Formula & Space group & Theory & Average volume per atom [Å3/atom] \\
\hline
Cs4CoS2I2 & Immm, No. 71 & r²SCAN+rVV10 & 41 \\
Li4RhF7 & F-43m & DFT (r2SCAN) & 12 \\